Relaxed structures from a DFT study of the gas-phase abstraction Ru(cymene)(chd) + OH → Ru(cyclo[C(CH(CH2)(CH3))CHCHC(CH3)CHCH])(chd) + H2O; chd: 1,3-cyclohexadiene, cymene: p-cymene

They can include metastable forms and fragments. Learned potentials proposed many of the starting structures.

The reactants' complex (16 C, 23 H, 1 O and 1 Ru atoms, doublet), relaxed in ωB97X-D3(BJ):
41
pbc="F F F"
Ru -0.155 -1.096 0.048
C -0.805 -0.308 -3.84
H -1.346 -1.198 -3.482
H -1.524 0.316 -4.397
H -0.029 -0.641 -4.544
C -0.204 0.456 -2.686
C 1.132 0.868 -2.69
H 1.769 0.613 -3.541
C 1.674 1.562 -1.609
H 2.732 1.84 -1.628
C 0.908 1.884 -0.483
C 1.534 2.591 0.707
H 2.543 2.904 0.39
C 1.697 1.624 1.888
H 2.243 2.106 2.715
H 0.711 1.31 2.27
H 2.234 0.716 1.578
C 0.76 3.851 1.111
H 0.648 4.543 0.262
H 1.283 4.382 1.922
H -0.249 3.601 1.48
C -0.443 1.498 -0.481
H -1.091 1.771 0.356
C -0.989 0.788 -1.566
H -2.054 0.539 -1.565
C -1.92 -2.197 -0.144
H -2.472 -2.243 -1.088
C -2.147 -1.163 0.804
H -2.873 -0.365 0.624
C -1.176 -1.12 1.861
H -1.179 -0.215 2.481
C -0.773 -2.396 2.591
H 0.19 -2.216 3.096
H -1.506 -2.62 3.386
C -0.647 -3.567 1.595
H 0.332 -4.06 1.702
H -1.407 -4.343 1.797
C -0.804 -3.062 0.163
H -0.516 -3.772 -0.622
O 1.762 -1.155 -0.282
H 2.156 -2.028 -0.179
